crystal & symmetry & method & remark & result \\
\hline
MgAs4(100)/Bi2SiO5(110) interface & - & r2SCAN+rVV10 with HSE06 band edges & - & valence offset (film less substrate) 2.05 eV; conduction offset (film less substrate) -0.283 eV \\
NbFeSb(110) with a CoGa(110) overlayer & - & r2SCAN+rVV10 & - & shortest distance across 2.45 Å; interface dipole 1.23 eV \\
Sc2O3(100)/PbSe(100) interface & - & r2SCAN+rVV10 with HSE06 band edges & - & valence offset (film less substrate) -2.99 eV; conduction offset (film less substrate) 2.39 eV \\
rhombohedral Al2O3(0001) with a RuAl2(001) overlayer & - & r2SCAN+rVV10 & - & work of separation 1.68 J/m²; shortest distance across 2.34 Å; interface dipole 1.25 eV \\
SrCa2O3 & P-3m1 & DD-r2SCANH with spin-orbit coupling & - & excess of the least direct gap over the band gap by DD-r2SCANH 0.31 eV \\
WO3(001)/SnO(001) interface & - & r2SCAN+rVV10 with HSE06 band edges & - & valence offset (film less substrate) -2.00 eV; conduction offset (film less substrate) -0.579 eV \\
Fm-3m ErSb(100) on Fm-3m LiH(100) & - & r2SCAN+rVV10 with HSE06 band edges & this method failed a lab check: a barrier's change between two metals on one substrate; 4f levels left out & electron barrier 1.64 eV; hole barrier 2.32 eV \\
Ge(111) with a Li2Te(111) overlayer & - & r2SCAN+rVV10 & - & work of separation 0.558 J/m²; shortest distance across 2.59 Å; interface dipole -1.58 eV \\